Simulation summary

## Si dangling bond (backed by three O) with added OH near the interface of SiO2 on Si0.75Ge0.25(110) strained to Si, d_int = 4.3 Å (in a-SiO₂, from interface #2)
HISS results
remark: one site in one model; shallow levels aren't counted; a lower structure may be missing
stable charge across the gap of Si0.75Ge0.25: 0.00 e